DFT results

1. AlAuS2 [R3m]: DFT-LDA (remark: without LO-TO splitting) highest phonon wavenumber at q = 0 (without LO–TO splitting) 467 1/cm
2. C2H4N2S2 [P21/c], at 4 GPa: r2SCAN+D3(BJ) (remark: doubtful) conduction-band effective mass 1.89 m_0
3. Cd2MgS2Se4Zn3 [Cm]: PBE0 calculated minimum direct band gap 2.792 eV
4. VS [Fm-3m]: HSE06 hybrid DFT (remark: not the ground state) calculated band-gap energy 1.4 eV
5. CCePRu2 [Cmcm], +1.5% biaxial strain in the (001) plane: GGA-PBEsol V/N 15 Å³ per atom
6. Mn3MoTe4 [P-43m]: GGA-PBEsol (remark: doubtful) heat of formation 0.0 eV atom⁻¹
7. Ag12NiPt [P-1]: GGA-PBEsol (remark: without LO-TO splitting) highest phonon wavenumber at q = 0 (without LO–TO splitting) 194 1/cm
8. Au4Si [P4/nmm]: GGA-PBEsol calculated density 15.70 g/cm3, mean distance to the closest neighbouring atom 2.613 Å, cell parameter a 4.185 Å, cell length c 9.857 Å, mean radius of the first coordination shell around the gold site 2.772 Å
9. Fe2Ni9Pd [P4/mmm]: GGA-PBEsol calculated density 9.479 g/cm3, mean distance to the closest neighbouring atom 2.449 Å, cell parameter a 3.525 Å, cell length c 10.52 Å, Pd-site bond length averaged over the 12 nearest neighbours 2.534 Å
10. O2Pb4SeTe [Amm2]: r2SCAN+rVV10 (remark: doubtful: it includes the strain energy of another functional's geometry) heat of formation -0.8 eV atom⁻¹
11. AlCe2Rh3 [R-3m]: PBEsol+SOC density of states within about 0.2 eV of the Fermi energy 1.500 states/eV per atom
12. Cd3STe2 [Imm2], -3% biaxial strain in the (001) plane, other dimensions held: r2SCAN meta-GGA conduction-band effective mass 0.11 m_0
13. LaLu5Ni2Ru4 [I4/mmm]: r2SCAN+rVV10 density of states within about 0.4 eV of the Fermi energy 0.460 states/eV per atom
14. NaRbTe2Zn [C2/c]: HSE06 hybrid DFT calculated minimum direct band gap 2.596 eV
15. IrMn4RhSi2 [P-4m2]: GGA-PBEsol V/N 12 Å³ per atom
16. Mg2Se5SnZn2 [I4mm]: HSE06 hybrid DFT density of states within about 0.2 eV of the Fermi energy 0.111 states/eV per atom
17. Co4FePtNi12 [P-1]: EAM (force field) V/N 11 Å³ per atom
18. C18H8N4O2 [C2/m], at 1 GPa: HSE06+D3(BJ) calculated band-gap energy 2.7 eV
19. InPd7 [I4/mmm], -4.5% uniaxial strain along [001], other dimensions held: GGA-PBEsol density of states within about 0.2 eV of the Fermi energy 1.208 states/eV per atom, uniaxial normal stress (compression negative) -11.83 GPa
20. FePd8 [I4/mmm], spins ferromagnetic: MS1 total magnetic moment per atom 0.7 Bohr magnetons per atom
21. As2Ge2Mg2PSb [P1]: SevenNet-0 (machine-learned potential) lowest zone-centre optic mode frequency (negative when imaginary) 26.02 1/cm
22. CoScZnZr [P4mm]: MACE-MPA-0 (machine-learned potential) (remark: without LO-TO splitting) highest phonon wavenumber at q = 0 (without LO–TO splitting) 177 1/cm
23. BaNiO2 [P3121]: SevenNet-0 (machine-learned potential) Voigt–Reuss–Hill shear modulus 27.40 GPa, Hill Young's modulus E_H 73.79 GPa, elastic stiffness c11 106.9 GPa, elastic stiffness c12 64.61 GPa, elastic stiffness c13 64.01 GPa, elastic stiffness c33 123.8 GPa
24. Ge4Si7Sn [P3m1], +3% biaxial strain in the (0001) plane: HSE06 hybrid DFT calculated band-gap energy 0.4 eV
25. F4V [P21/c], spins alternating (001) planes: rev-vdW-DF2 total magnetic moment per atom 0.0 Bohr magnetons per atom
26. Li2MoS4 [Fd-3m]: r2SCAN meta-GGA V/N 20 Å³ per atom
27. Co2GeSi3 [Pn-3m]: DFT-LDA density of states within about 0.4 eV of the Fermi energy 0.358 states/eV per atom
28. Fe3NiO6 [Cmmm], -3% uniaxial strain along [001]: HSE06 hybrid DFT (remark: doubtful: the k-mesh, or the interpolation on it, may be too coarse) total magnetic moment per atom 0.5 Bohr magnetons per atom
29. Mg2N3Nb [C2/c]: r2SCAN meta-GGA θ_D^el 617.7 K
30. Lu2SeSi [R-3m]: HSE06 hybrid DFT calculated band-gap energy 0.0 eV
31. N2RbV [Fd-3m]: r2SCAN meta-GGA V/N 18 Å³ per atom
32. AgCMnSc2 [P4/mmm]: GGA-PBEsol (remark: not the ground state) density of states within about 0.2 eV of the Fermi energy 0.940 states/eV per atom, spin polarisation of the electronic states near the Fermi level -48.30 %, largest atomic spin magnetic moment 1.578 μB, orbital moment m_orb of the most strongly magnetic element 0.022 μB, Voigt–Reuss–Hill shear modulus 66.28 GPa, Hill Young's modulus E_H 163.4 GPa